Calculated properties

Task: estimate the HSE06 (relaxed in HSE06) result for chlorine substituting for oxygen in amorphous indium zinc oxide with In:Zn = 2:1 (remark: a learned potential made the glass; not checked against measurements; the sites that gave a value needn't be typical).
Answer: site-to-site standard deviation of the oxygen vacancy filling energy (from ½Cl2, charge 0 → +1, EF at the conduction band minimum) 0.26 eV

Q: What does r²SCAN give for Cl on O's site in amorphous InGaZnO4 (cooled at 270 K/ps) (remark: a learned potential made the glass; not checked against measurements)?
A: The site-to-site standard deviation of the oxygen vacancy filling energy (from ½Cl2, charge 0 → +1, EF at the conduction band minimum) is 0.63 eV and the site-to-site standard deviation of the oxygen vacancy filling energy (from ½Cl2, charge +2 → +1, EF at the conduction band minimum) is 1.09 eV.